{"formula": "monoclinic CsTlIn2Cl4", "sg": "P2/m", "xc": "GW (G0W0 from HSE06)", "computed smallest direct gap [eV]": 4.065}
{"formula": "tetragonal Zr2TaAuN", "sg": "P4/mmm", "xc": "MACE-MPA-0 (machine-learned potential)", "elastic constant C44 [GPa]": 61.83, "Poisson's ratio (Hill average)": 0.328, "longitudinal speed of sound in a polycrystal [km/s]": 4.918, "transverse speed of sound in a polycrystal [km/s]": 2.490, "elastic Debye temperature [K]": 325.1}
{"formula": "orthorhombic ZnGaAsO", "sg": "Pca2_1", "xc": "r2SCAN", "remark": "doubtful", "mean electronic relative permittivity": 8.659, "long-wavelength refractive index (mean over directions)": 2.943}
{"formula": "LiHSe", "sg": "Cc", "case": "+0.8% uniaxial strain along [001]", "xc": "PBEsol", "energy relative to the unstrained cell [meV/atom]": 0.085, "uniaxial stress, positive in tension [GPa]": 0.197}
{"formula": "orthorhombic FeMn3B2", "sg": "Fmm2", "case": "+1% biaxial strain parallel to (001)", "xc": "PET-OMat-S (machine-learned potential)", "remark": "without LO-TO splitting", "top optical phonon [cm⁻¹]": 591}
{"formula": "La4Mg3Ga", "sg": "R-3m", "case": "+1.5% uniaxial strain along [1-100]", "xc": "MACE-MPA-0 (machine-learned potential)", "volume [Å³ per atom]": 30}
{"formula": "hexagonal HfCuGe", "sg": "P6_3/mmc", "xc": "PET-OMat-S (machine-learned potential)", "remark": "without LO-TO splitting", "top optical phonon [cm⁻¹]": 277}
{"formula": "tetragonal Mg6AlGa", "sg": "P4/mmm", "xc": "PBEsol", "density of states within about 0.2 eV of the Fermi level [states/eV per atom]": 0.423}
{"formula": "tetragonal RhPdZnGe", "sg": "P4mm", "xc": "BEEF-vdW", "resistivity times mean free path, ρλ (in the basal plane) [10⁻¹⁶ Ω m²]": 11.09, "resistivity times mean free path, ρλ (along c) [10⁻¹⁶ Ω m²]": 19.93}
{"formula": "Ga2S5", "sg": "C2/m", "xc": "rVV10", "energy of formation [eV per atom]": -0.5}
{"formula": "orthorhombic TiNb2RuN2", "sg": "Imm2", "xc": "PBEsol", "lowest optical phonon at the zone centre (negative if imaginary) [cm⁻¹]": 131.6, "electron-phonon coupling constant λ": 0.333, "electrons' mean free path at 300 K [nm]": 4.008}
{"formula": "tetragonal Mn2FeAl3", "sg": "P4/mmm", "xc": "PBEsol", "remark": "without LO-TO splitting", "top optical phonon [cm⁻¹]": 366}
{"formula": "tetragonal MgHg2Zn2Se5", "sg": "I-4m2", "xc": "HSEsol", "mean electron mass [electron masses]": 0.10}
{"formula": "Sc2AlN3", "sg": "P-3m1", "xc": "PBEsol", "remark": "without LO-TO splitting", "top optical phonon [cm⁻¹]": 698}
{"formula": "YSc2AlN4", "sg": "R-3m", "case": "at 6 GPa", "xc": "HSE06", "volume [Å³ per atom]": 11}
{"formula": "TiNbSi4", "sg": "P-1", "xc": "r2SCAN-L", "remark": "doubtful: it includes the strain energy of another functional's geometry", "energy of formation [eV per atom]": -0.4}
{"formula": "tetragonal BaPt2Zn2", "sg": "I4/mmm", "case": "applied [100]–[001] shear of +2.25%", "xc": "r2SCAN", "density of states within about 0.2 eV of the Fermi level [states/eV per atom]": 0.341, "energy relative to the unstrained cell [meV/atom]": 1.284, "shear stress [GPa]": 0.860}
{"formula": "cubic LiYAuAl", "sg": "F-43m", "xc": "RPA@r2SCAN", "energy of formation [eV per atom]": -0.6}
{"formula": "cubic LiNbRhIn", "sg": "F-43m", "xc": "PBEsol on HSE06 bands + SOC", "electron mobility at 300 K (mean over directions) [cm²/(V s)]": 293.0, "hole mobility at 300 K (mean over directions) [cm²/(V s)]": 381.5}
{"formula": "monoclinic MgAgZn4Al6", "sg": "C2/m", "xc": "PET-OMAD-S (machine-learned potential)", "shear modulus (Hill average) [GPa]": 27.46, "Young's modulus (Hill average) [GPa]": 73.04, "highest zone-centre vibration of the computed cell [cm⁻¹]": 328.6, "Poisson's ratio (Hill average)": 0.330, "longitudinal speed of sound in a polycrystal [km/s]": 4.740, "transverse speed of sound in a polycrystal [km/s]": 2.389}
{"formula": "LaLuSe2F2", "sg": "Amm2", "xc": "r2SCAN+D3(BJ)-ATM", "volume [Å³ per atom]": 23}
{"formula": "monoclinic In2Ga4N4SbAs", "sg": "C2", "xc": "LDA", "remark": "doubtful: it includes the strain energy of another functional's geometry", "energy of mixing from InGa2N2As and InGa2N2Sb in the Imm2 structure [meV/atom]": 41.61}
{"formula": "LaOI", "sg": "P4/nmm", "xc": "HSE06+D3(BJ)", "remark": "doubtful: it includes the strain energy of another functional's geometry", "energy of formation [eV per atom]": -3.2}
{"formula": "rhombohedral MgZnTe2", "sg": "R3m", "case": "+1.5% biaxial strain parallel to (0001)", "xc": "r2SCAN", "lattice constant a [Å]": 4.502, "lattice constant c [Å]": 21.69, "density [g/cm³]": 4.512, "mean distance to the nearest neighbour [Å]": 2.702, "shortest distance from Zn to its first shell of neighbours [Å]": 2.656, "longest distance from Zn to its first shell of neighbours [Å]": 2.723}